Computed values

## TiCu2Te3 (C2/m), wavelength: 850, thickness: 10
r²SCAN+rVV10 results
reflectance at 850 nm: 43 %
plasmonic quality factor −ε1/ε2 at 850 nm: 0.00
lightness in CIE L*a*b* colour space: 71
a* (redness/greenness): 0.00
b* component in CIE L*a*b* color space: 0.0
C*ab: 0.0

## Pb3HgHo2 (Amm2)
r2SCAN results
red-green coordinate a* minus yellow-blue coordinate b*: -2.7

## BiSbTe3 (Pnma)
r2SCAN results
calculated bandgap energy: 0.8 eV

## ZnBaOTe (Cmcm)
r2SCAN results
crystallographic density Dx: 6.08 g/cc
energy relative to competing phases: 92 meV per atom
cohesion energy: 3.94 eV/atom

## NiO (Fm-3m)
HSE06 results
calculated bandgap energy: 4.6 eV
lab value: band gap 4.0 eV (rock-salt, approximate, gap for the d states)

## Ba4ZrNb9O18 (I4/mmm)
r2SCAN results
crystallographic density Dx: 6.78 g/cc
energy relative to competing phases: -4 meV per atom
cohesion energy: 6.73 eV/atom
density of states at the Fermi level: 0.16 per eV per atom

## PdRhB(010) slab (Fdd2)
r2SCAN results
work function φ: 5.2 eV

## pyrite-type PdSb2(100) slab
r2SCAN results
work function φ: 4.6 eV